Crystal	System	Functional	Remark	Log10 of the net rate per site in s⁻¹, ignoring competing reactions (150 °C)	Log10 of the net rate per site in s⁻¹, ignoring competing reactions (250 °C)	Log10 of the net rate per site in s⁻¹, ignoring competing reactions (350 °C)
methylated amorphous SiO2 (a model of SiOCH), with 2.8 Si-CH3 and 1.4 OH per nm²	reaction O-H* + Ru(EtCp)2 → O-Ru(EtCp)* + EtCpH (Ru(EtCp)2 = bis(ethylcyclopentadienyl)ruthenium) at a full inhibitor layer of hexamethyldisilazane (bound by SiMe3(NHSiMe3) + H* → SiC3H9* + SiC3H11N; 0.7 per nm²), 1.45 nm² cell, gas at 10 Pa	transition-state theory on optB88-vdW//r2SCAN+rVV10	not checked against measurements; one patch of a glass that a learned potential made; the slab may have a lower form; with estimated vibrations	-21.0	-16.3	-13.0